First-principles data

Bi2Ca2Sr2S (space group I4/mmm, tetragonal) was studied in MN12-SX, where its theoretical band gap equals 1.6 eV.